Computed values

At the HSE06+rVV10 on r2SCAN+rVV10 geometries level, one Co atom on free-standing pristine graphene, at 4% biaxial tension (remark: the same calculation in r2SCAN+rVV10 missed its lab check) shows an E$_{sheet}$ + E$_{free}$ atom − E$_{sheet}$+atom at the most stable site of 0.46 eV and a transition-state energy for penetration relative to the free atom of 4.34 eV.
According to r2SCAN+rVV10, single Ti atom on freestanding monolayer h-BN with one N vacancy (remark: this method missed its lab check; a lower state that displaces an atom of the sheet isn't counted) has an E$_{sheet}$ + E$_{free}$ atom − E$_{sheet}$+atom at the most stable site of 2.79 eV, a most favorable site energy measured from bulk titanium of 2.09 eV and an energy of the most strongly bound site measured from the adatom state on the pristine sheet of -1.95 eV.
At the harmonic transition-state theory on RPBE//rev-vdW-DF2 level, the reaction CH2C(CH2)C(CH2)CH2* → CH2C(CH)C(CH2)CH2* + H* on Ru/Si-terminated CsCl-type RuSi(110) shows a base-10 logarithm of the forward reaction rate constant in s⁻¹ at 200 °C of 1.8, a base-10 logarithm of the forward reaction rate constant in s⁻¹ at 300 °C of 3.6, a base-10 logarithm of the forward reaction rate constant in s⁻¹ at 400 °C of 5.0 and a log10 of the reverse rate constant in s⁻¹ at 300 °C, per site at unit coverages of 9.7.
According to PBEsol, nitrogen replacing oxygen in alpha-aluminum(III) oxide (charge-neutral, 1 unpaired spin) has an on-site force constant of N along the softest direction of 9.6 eV/Å², an intermediate principal value of the onsite force-constant tensor Φ$_{ii}$ of the nitrogen atom of 18.1 eV/Å² and a largest eigenvalue of the on-site force-constant matrix of N of 24.5 eV/Å².
At the r2SCAN level, SiGe (F-43m) with N replacing 3.12% of the Si atoms (7.3×10²⁰ cm⁻³) (ordered alloy, periodic dopants in charge state q = 0, undoped lattice parameters from r2SCAN) (remark: not checked against measurements) shows a mean linear strain ε$_{lin}$ if the fixed-cell constraint were released of -0.464 %, a linear lattice strain per unit dopant concentration of -6.33 Å3 and a calculated band gap change due to dopant-induced lattice strain alone of -0.021 eV.
According to r2SCAN+rVV10, Hf$_{0.5}$Zr$_{0.5}$O$_2$:(Y,Ta) in the polar Pca2₁ phase, on 12.5% and 12.5% of cation sites respectively (zero pressure, one Hf$_{12}$Zr$_{12}$Y$_4$Ta$_4$O$_{64}$ SQS) has an effective CN of Y of 6.7, an average bond length l$_{av}$ of Y of 2.257 Å, an effective CN of Hf of 6.7, an average bond length l$_{av}$ of Hf of 2.134 Å, an effective CN of Zr of 6.7 and an average bond length l$_{av}$ of Zr of 2.145 Å.
According to rev-vdW-DF2//r2SCAN+rVV10, the reaction 1/2 F2(g) → F(surface) on initially bare Mo(110), after adsorbing 3.6 F per nm² (0.84 nm² cell) (remark: r2SCAN+rVV10 missed its lab check) has an integral reaction energy at this coverage, averaged from zero coverage of -4.08 eV and an interval-averaged reaction energy (coverage from 1.2/nm² to the current coverage) of -4.12 eV.
At the rev-vdW-DF2 level, the band of the symmetric C-H stretch of CH3 bonded to N (3 modes per cell) at the reacting site after the step Hf(NEtMe)4 → Hf(NEtMe)3* + NEtMe* on bare β-Si3N4(0001) (1.5 nm² cell) (remark: not checked against measurements; the product may have lower forms) shows a per-cell infrared absorption intensity for light polarized normal to the surface of 55 km/mol.